Within PBEsol+DMFT, TiCl2 (Cm) is found to have a largest long-lived d-shell local moment in the paramagnetic state of 0.000 μ_B and a largest equal-time local magnetic moment of any d shell of 1.548 μ_B.
Ba2Mn2As2O (C2/m) was studied in PBEsol+DMFT, where its largest long-lived d-shell local moment in the paramagnetic state equals 4.667 μ_B and its largest equal-time local magnetic moment of any d shell equals 4.705 μ_B.
The (0001) face of Ti$_6$Al$_2$O (P$\bar{3}$m1) (4.6 Å thin film) was studied in PBEsol+DMFT, where its largest long-lived d-shell local moment in the paramagnetic state equals 0.396 μ_B, its largest equal-time local magnetic moment of any d shell equals 1.690 μ_B and its quasiparticle mass enhancement equals 1.358.
Within PBEsol+DMFT, Fe$_4$CoGa$_2$ (R$\bar{3}$m) is found to have a largest long-lived d-shell local moment in the paramagnetic state of 1.921 μ_B and a largest equal-time local magnetic moment of any d shell of 2.387 μ_B.
The (1 1 0) face of CoNiZn$_2$ (Fm$\bar{3}$m) (6.0 Å thin film) was studied in PBEsol+DMFT, where its largest long-lived d-shell local moment in the paramagnetic state equals 0.872 μ_B, its largest equal-time local magnetic moment of any d shell equals 1.478 μ_B and its quasiparticle mass enhancement equals 2.522.
Within PBEsol+DMFT, NaLiMnIBr3 (P1) is found to have a largest long-lived d-shell local moment in the paramagnetic state of 4.857 μ_B and a largest equal-time local magnetic moment of any d shell of 4.871 μ_B.
Within PBEsol+DMFT, a neutral Cl-on-Cu antisite (4-fold site) in RbCuCl3 (I4/mmm) (30-atom cell) is found to have a largest long-lived d-shell local moment in the paramagnetic state of 0.032 μ_B and a largest equal-time local magnetic moment of any d shell of 0.520 μ_B.
Within PBEsol+DMFT, the (1 1 0) face of VMoFe$_2$ (P4/mmm) (5.8 Å thin film) is found to have a largest long-lived d-shell local moment in the paramagnetic state of 0.576 μ_B, a largest equal-time local magnetic moment of any d shell of 1.968 μ_B and a quasiparticle mass enhancement of 1.587.
Within PBEsol+DMFT, Zr substituting for Cr in AlB2-type CrB2 (P6/mmm) (1 in 8) is found to have a largest long-lived d-shell local moment in the paramagnetic state of 1.204 μ_B and a largest equal-time local magnetic moment of any d shell of 2.203 μ_B.
The point defect Si$_\text{C}$ in Mn$_4$AlC$_2$As (P$\bar{6}$m2) (substituted fraction x = 1/8) was studied in PBEsol+DMFT, where its largest long-lived d-shell local moment in the paramagnetic state equals 1.608 μ_B and its largest equal-time local magnetic moment of any d shell equals 2.419 μ_B.
SrPdF$_6$ (R$\bar{3}$m) was studied in PBEsol+DMFT, where its largest long-lived d-shell local moment in the paramagnetic state equals 0.053 μ_B and its largest equal-time local magnetic moment of any d shell equals 1.001 μ_B.
The point defect Hf$_\text{Sc}$ in MgScCrS$_4$ (Imma) (substituted fraction x = 1/4) was studied in PBEsol+DMFT, where its largest long-lived d-shell local moment in the paramagnetic state equals 3.331 μ_B and its largest equal-time local magnetic moment of any d shell equals 3.512 μ_B.
Within PBEsol+DMFT, WFeIr2 (I4/mmm) is found to have a largest long-lived d-shell local moment in the paramagnetic state of 1.445 μ_B, a largest equal-time local magnetic moment of any d shell of 2.190 μ_B and a quasiparticle mass enhancement of 2.639.
Within PBEsol+DMFT, Pt$_4$Ni$_3$Pd$_3$Cu$_2$ (I4/mmm) is found to have a largest long-lived d-shell local moment in the paramagnetic state of 0.467 μ_B, a largest equal-time local magnetic moment of any d shell of 1.058 μ_B and a quasiparticle mass enhancement of 1.612.
A slab model of the (110) surface of MnAu$_8$Cu$_2$ (with a thickness of about 8 Å, orientation given in the ordered crystal's own axes) was studied in PBEsol+DMFT, where its largest long-lived d-shell local moment in the paramagnetic state equals 3.946 μ_B and its largest equal-time local magnetic moment of any d shell equals 4.019 μ_B.
A slab model of the (101) surface of ZrTiAg (≈10 Å thick, Ag → Li substitution at the outermost Ag sites) was studied in PBEsol+DMFT, where its largest long-lived d-shell local moment in the paramagnetic state equals 0.531 μ_B, its largest equal-time local magnetic moment of any d shell equals 1.758 μ_B and its quasiparticle mass enhancement equals 1.162.
The (110) surface of quaternary Heusler MnRhCoSn (F-43m) (8.6 Å film) was studied in PBEsol+DMFT, where its largest long-lived d-shell local moment in the paramagnetic state equals 3.918 μ_B and its largest equal-time local magnetic moment of any d shell equals 4.013 μ_B.
Within PBEsol+DMFT, the (10$\bar{1}$0) face of Y$_3$MnAl$_3$Ge$_2$ (P$\bar{6}$2m) (11.9 Å thin film) (remark: not the ground state) is found to have a largest long-lived d-shell local moment in the paramagnetic state of 2.679 μ_B and a largest equal-time local magnetic moment of any d shell of 3.026 μ_B.
Sc substituting for Mo (5-fold site) in TlMo2O2Cl7 (P-1) (1 in 8) was studied in PBEsol+DMFT, where its largest long-lived d-shell local moment in the paramagnetic state equals 0.896 μ_B and its largest equal-time local magnetic moment of any d shell equals 1.735 μ_B.
The point defect V$_\text{Cr}$[0] in HfCrAl$_4$ (Pmma) (calculated in a cell of 24 atoms) was studied in PBEsol+DMFT, where its largest long-lived d-shell local moment in the paramagnetic state equals 1.510 μ_B and its largest equal-time local magnetic moment of any d shell equals 2.455 μ_B.
Within PBEsol+DMFT, LaMn$_2$BSi$_2$ (P4/mmm) is found to have a largest long-lived d-shell local moment in the paramagnetic state of 0.970 μ_B and a largest equal-time local magnetic moment of any d shell of 2.103 μ_B.
The point defect In$_\text{Mg}$ in antiperovskite MgCo$_3$C (12.5% In doping) was studied in PBEsol+DMFT, where its largest long-lived d-shell local moment in the paramagnetic state equals 0.380 μ_B and its largest equal-time local magnetic moment of any d shell equals 1.443 μ_B.
Mg$_2$Hf$_2$Ti (I4/mmm) was studied in PBEsol+DMFT, where its largest long-lived d-shell local moment in the paramagnetic state equals 0.048 μ_B and its largest equal-time local magnetic moment of any d shell equals 1.625 μ_B.
Within PBEsol+DMFT, Co3AgPd2Sb6 (R-3) is found to have a largest long-lived d-shell local moment in the paramagnetic state of 0.233 μ_B, a largest equal-time local magnetic moment of any d shell of 1.355 μ_B and a quasiparticle mass enhancement of 1.292.